r2SCAN ΔSCF on r2SCAN+rVV10 geometries predicts that a surface Ge atom (bonded to 3 Ge, and to Ta of the adsorbate; 0.4 Å below the adsorbate-free surface's top heavy atom) beside intact adsorbed TaCl5 on clean Ge(100)-p(2×2) with buckled dimers (coverage = 0.78/nm2) (remark: its lab check passed, but had no case like this; a 3p hole stands in for the 3d one) has a Ge 3d5/2 core-level binding energy (CLBE, from the surface's pre-adsorption vacuum level, aligned to one measured peak) of 33.53 eV, a XPS chemical shift of Ge 3d5/2 from the substrate component of -0.27 eV, a Ge 3d5/2 BE shift from the substrate line (initial-state part only) of -0.30 eV and a core-hole screening contribution to the Ge 3d5/2 BE shift relative to the substrate signal of 0.03 eV.